| compound | case | theory | remark | result |
|---|---|---|---|---|
| near-interfacial silicon vacancy in a SiO2/Si0.75Ge0.25 heterostructure ((001) orientation, Si0.75Ge0.25 strained in plane to match silicon) | 3.3 Å into the Si0.75Ge0.25 from interface 2, at a site bonded to 1 Ge + 3 Si, Fermi level at the VBM of Si0.75Ge0.25, against Si | HSE | one site in one model; the defect moves or rebonds away from this site; a lower state of another sort isn't counted; not converged with the cell's size; not checked against measurements | formation energy of the defect with charge q = +2 3.37 eV |
| Cl on O's site in amorphous In-Ga-Zn oxide (In:Ga:Zn = 4:2:3) | at an O site originally bonded to In at 2.07 Å, In at 2.10 Å, In at 2.17 Å, Fermi level at the conduction band minimum, against ½Cl2 and ½O2 | HSE | a learned potential made the glass; not checked against measurements; one site in one model; the ion has left its site, so it's more like an interstitial near a neutral vacancy | formation energy at charge -1 2.59 eV |
| atomic C adsorbed on Ru(0001) precovered with 11.8 O per nm² | 1.02 nm² cell | r²SCAN+rVV10//rev-vdW-DF2 | the same calculation in rev-vdW-DF2 missed its lab check on clean surfaces | E_form using CH4 gas and H2 gas as references 3.02 eV; change in adsorbate binding energy from the clean surface (positive = weakened, negative = strengthened) 1.88 eV |
| Mo(CH2CHCHCH) on the (110) surface of molybdenum | - | r²SCAN+rVV10//rev-vdW-DF2 | the same calculation in rev-vdW-DF2 missed its lab check | formation energy referenced to solid Mo and gas-phase CH4 and H2 3.67 eV |
| Ti(NH2)(HI)I on the mixed nitrogen/titanium-terminated TiN (100) surface | - | r²SCAN+rVV10//rev-vdW-DF2 | the same calculation in rev-vdW-DF2 missed its lab check; some starts fell apart, so it may be short-lived | formation energy relative to Ti(s), HI(g), NH3(g) and H2(g) -3.84 eV |
| Al(N(CH3)2)Cp adsorbed on Al/Ni-terminated NiAl(110) | - | r²SCAN+rVV10//rev-vdW-DF2 | the same calculation in rev-vdW-DF2 missed its lab check | formation energy relative to Al(s), CH4(g), NH3(g) and H2(g) 6.25 eV |
| interstitial F in amorphous In-Ga-Zn oxide (In:Ga:Zn = 4:1:1) | at a site where it rests at charge -1 as a fluoride ion, with F bonded to Ga at 1.88 Å, In at 2.32 Å, Fermi level at the conduction band minimum, against ½F2 | HISS | a learned potential made the glass; not checked against measurements; one site in one model | formation energy at charge -1 -3.15 eV |
| fluorine interstitial (F_i) in a-In-Ga-Zn-O with In:Ga:Zn = 10:1:1 | site of a threefold-coordinated fluoride anion at charge -1, F–In distances of 2.16, 2.23 and 2.34 Å, Fermi energy at the conduction band edge, with respect to ½F2 | HISS | a learned potential made the glass; not checked against measurements; one site in one model | formation energy at charge -1 -3.57 eV |
| CH3CC(O)CCHCHC on the (111) surface of iridium | - | RPBE//rev-vdW-DF2 | the same calculation in rev-vdW-DF2 missed its lab check | formation energy E_f with respect to gaseous CH4, H2O and H2 9.81 eV |
| H_i near the a-ZrO2/a-Al2O3 interface | site in a-Al2O3 at 2.2 Å from interface no. 1, bound to 1 O in the +1 state and to 1 Al in the -1 state, Fermi energy at the a-ZrO2 valence band edge, vs. H2 molecules | r²SCAN | one site in one model; not checked against measurements | formation energy of the defect with charge q = +1 -2.93 eV; formation energy of the defect with charge q = -1 3.73 eV |
| O-site vacancy in a low-density amorphous InGaZnO4 model (5.24 g/cm³) | averaged over sites, EF = CBM, ½O2 reference | r²SCAN | a learned potential made the glass; not checked against measurements | formation energy at charge +2 3.57 eV; formation energy at charge 0 3.60 eV |
| CNH on the Si-terminated (021) facet of TiSi2 in the C49 structure (axis convention a < c < b) | - | rev-vdW-DF2 | this method missed its lab check | formation energy E_f with respect to gaseous CH4, NH3 and H2 1.66 eV |